{"formula": "vanadium ruthenium germanide (V3Ru4Ge)", "sg": "Pmmm, #47", "xc": "r²SCAN", "net magnetization [μ_B/atom]": 0.3}